Computed values

When rock-salt MgO with 1 Li for Mg and 1 F for O in 16 formula units (lowest arrangement found, stress-free, space group I4mm, pseudocubic axes a ≤ b ≤ c) is calculated with PBEsol (remark: the same calculation in r2SCAN+rVV10 missed its lab check), the soft-mode frequency along the a axis is 401 cm-1, the soft-mode frequency along the b axis is 364 cm-1, the polar soft-mode frequency ωSM along c is 364 cm-1, the ratio of the soft-mode dielectric strength to the ionic permittivity along a is 0.63, the proportion of the ionic dielectric response along b arising from the soft phonon is 0.11 and the fractional soft-mode contribution to ε_ion along c is 0.11.
When (Ga, Nb) co-doped BaZrO3 perovskite (1 Ga and 1 Nb on Zr sites per 8 f.u.) (lowest-energy configuration found, zero stress, space group C2/m, pseudocubic axes with a ≤ b ≤ c) is calculated with r²SCAN+rVV10 (remark: this method missed its lab check; its symmetry isn't settled; its force constants are noisier than usual), the soft-mode frequency along the a axis is 110 cm-1, the soft-mode frequency along the b axis is 110 cm-1, the polar soft-mode frequency ωSM along c is 62 cm-1, the ratio of the soft-mode dielectric strength to the ionic permittivity along a is 0.22, the proportion of the ionic dielectric response along b arising from the soft phonon is 0.22 and the fractional soft-mode contribution to ε_ion along c is 0.36.